DFT results

CoMnF6 (P-1, No. 2) was studied in r2SCAN+U, where its highest magnetic moment on any atom equals 3.32 μB, its magnetisation μ_0M equals 0.27 T and its energy by which FM order is favored over the best competing order equals -58 meV per magnetic atom.
Within r2SCAN+rVV10, ScAg2Ga (Fm-3m, No. 225) is found to have an average volume per atom of 17 Å³/atom.